1. Cd2Nb2O7 in I41md, (301) surface: DFT (r2SCAN) (remark: perhaps lowered by a distortion) surface energy 1.3 J/m²
2. LiSn2O6H3 in Cm, monoclinic, (001) surface plane: r²SCAN+rVV10 surface energy 0.7 J/m²
3. ZnRb2O2 in Ibam, orthorhombic, (100) surface plane: r²SCAN+rVV10 surface energy 0.6 J/m²
4. NiCdGe2O6 in C2/c, monoclinic, (22-1) surface plane: DFT (r2SCAN) surface energy 1.0 J/m²
5. Sr10As2Se7 in P21/c, monoclinic, (010) surface plane: DFT (r2SCAN) (remark: may be polar) surface energy 0.7 J/m²
6. La2BaO4 in P21/m, monoclinic, (10-2) surface plane: DFT (r2SCAN) surface energy 0.6 J/m²
7. Sc5ZrN4 in C2/m, (100) surface: DFT (r2SCAN) surface energy 1.2 J/m²
8. RuBa2Ge3 in P-62m, hexagonal, (20-21) surface plane: DFT (r2SCAN) (remark: perhaps lowered by a distortion) surface energy 0.4 J/m²
9. YSb3Te6 in P21/m, monoclinic, (10-2) surface plane: r²SCAN+rVV10 surface energy 0.3 J/m²
10. CrLiF6 in R-3, rhombohedral, (1-23) surface plane: r²SCAN+U+rVV10 surface energy 0.3 J/m²
11. Ti3Bi3O11 in Pn-3, cubic, (111) surface plane: DFT (r2SCAN) surface energy 0.8 J/m²
12. Ta5C3N3 in C2/m, monoclinic, (001) surface plane: DFT (r2SCAN) surface energy 1.9 J/m²
13. Sr3WO6 in Cc, (001) surface: DFT (r2SCAN) (remark: may be polar) surface energy 1.1 J/m²
14. SbAsS3 in Pnma, orthorhombic, (102) surface plane: r²SCAN+rVV10 surface energy 0.3 J/m²
15. Ag2MgSiSe4 in I-42m, (101) surface: r²SCAN+rVV10 (remark: perhaps lowered by a distortion) surface energy 0.5 J/m²
16. Au3Cu6Pt3Y in Imm2, orthorhombic, (031) surface plane: DFT (r2SCAN) surface energy 1.5 J/m²
17. Mo3TiHf2C6 in P63/mcm, hexagonal, (11-22) surface plane: DFT (r2SCAN) surface energy 2.7 J/m²
18. ZnNi2Tb2 in Immm, orthorhombic, (112) surface plane, non-spin-polarized: DFT (r2SCAN) surface energy 1.3 J/m²
19. BePt5Ta in P4/mmm, tetragonal, (112) surface plane: DFT (r2SCAN) surface energy 2.1 J/m²
20. Sc2AgNaO4 in P-3m1, trigonal, (01-14) surface plane: r²SCAN+rVV10 surface energy 1.2 J/m²
21. NbTa15CuAg15O48 in P1, triclinic, (121) surface plane: DFT (r2SCAN) surface energy 1.2 J/m²
22. RuFe3Zr4Ge4 in P-42m, tetragonal, (100) surface plane: DFT (r2SCAN) surface energy 1.7 J/m²
23. ordered InAs0.25P0.75 in I-42m, tetragonal, (211) surface plane: r²SCAN+rVV10 surface energy 0.9 J/m²
24. Hf3InS6 in C2/m, monoclinic, (001) surface plane: r²SCAN+rVV10 surface energy 0.2 J/m²